Compound, System, Functional, Remark, Result
one Sn atom on free-standing graphene with a four-atom hole (one C and its three neighbours) whose 6 rim atoms each carry one H, -, rev-vdW-DF2 on r2SCAN+rVV10 geometries, the same calculation in r2SCAN+rVV10 missed its lab check, "binding energy at the global-minimum site with respect to the free atom, positive if bound 1.73 eV; energy at the top of the pass-through barrier, relative to the atom far from the sheet -0.31 eV; energy at the most stable site relative to an adatom on the pristine sheet -1.26 eV; ΔE_TS for passing through the sheet (ref. adatom on pristine sheet) 0.16 eV"
a-Ga2O3, "O atom (bonded to 3 Ga; 2.98 Å from the defect) at interstitial H (charge +1; as a hydroxyl; nearest metals Ga at 2.5 Å, Ga at 2.6 Å, Ga at 2.9 Å, Ga at 3.0 Å and Ga at 3.3 Å)", LAK on r2SCAN geometries, such values missed their lab check; a learned potential made the glass, C_Q(¹⁷O) 4.90 MHz
"F–Ti pair (neutral atoms, isolated)", "lowest electronic state obtained, classical binary collision, repulsive part of the potential only, energy in the centre-of-mass frame", scalar-relativistic MP2, not checked against measurements, transport cross-section σ_tr at E = 100 eV 2.16 Å²; transport cross-section σ_tr at E = 300 eV 1.25 Å²; transport cross-section σ_tr at E = 1000 eV 0.615 Å²; transport cross-section σ_tr at E = 3000 eV 0.255 Å²
gaseous [BH2(NEtMe)]2, -, PBE0-D3(BJ), -, molecular dipole 0.27 D; E_HOMO -7.43 eV; calculated HOMO–LUMO gap 7.27 eV; ZPVE 716.5 kJ mol⁻¹; standard molar entropy at 298 K 438 J/(mol K); harmonic wavenumber of the most intense infrared absorption 2539 cm^-1
gas-phase abstraction Rh(C2H4)2(acac) + H → Rh(CH3C(O)CHC(CH2)O)(C2H4)2 + H2, acac: acetylacetonate, ωB97M-V//ωB97X-D3(BJ), this method missed its lab check on transition metals' reaction enthalpies, molar reaction enthalpy Δ_rH at T = 298 K -35.3 kJ mol⁻¹; reaction free energy ΔG at 100 °C and 1 bar -42.5 kJ mol⁻¹; reaction free energy ΔG at 200 °C and 1 bar -44.9 kJ mol⁻¹; reaction free energy ΔG at 300 °C and 1 bar -47.5 kJ mol⁻¹; reaction free energy ΔG at 400 °C and 1 bar -50.2 kJ mol⁻¹
"aqueous conversion of [MoO3(C2H4NO2)(H2O)]⁻ (distorted octahedral, singlet, ligand bound by 1 amine N and 1 carboxyl O) to [MoO3(C2H4NO2)]⁻ (trigonal bipyramidal, singlet, ligand bound by 1 amine N and 1 carboxyl O)", "balanced by liquid water; ligand, in any protonation state: glycinate", r2SCAN-D4/SMD//B3LYP-D4 with no outer waters, not checked against measurements, standard ΔG at 25 °C -4.8 kJ mol⁻¹
surface step AlH2(N(CH3)2)* → AlH(N(CH3)2)* + H* on the Al-terminated Al3Ti(110) surface, -, harmonic transition-state theory on r2SCAN+rVV10//rev-vdW-DF2, the same calculation in rev-vdW-DF2 missed its lab check on barriers, "log10 of the forward rate constant in s⁻¹ at 200 °C 9.3; log10 of the forward rate constant in s⁻¹ at 300 °C 10.0; log10 of the forward rate constant in s⁻¹ at 400 °C 10.6; log10 k_b (s⁻¹ per site, unit coverages) at 300 °C 10.1; log10 of the reactive sticking coefficient at 300 °C 0.0"
"Na–Kr pair (neutral atoms, isolated)", in the lowest electronic state located, scalar-relativistic r2SCAN, -, highest occupied orbital eigenvalue ε_H at 1.1 Å -2.66 eV; highest occupied orbital eigenvalue ε_H at 1.2 Å -2.73 eV; highest occupied orbital eigenvalue ε_H at 1.3 Å -2.78 eV; highest occupied orbital eigenvalue ε_H at 1.4 Å -2.77 eV; highest occupied orbital eigenvalue ε_H at 1.5 Å -2.74 eV; highest occupied orbital eigenvalue ε_H at 1.6 Å -2.71 eV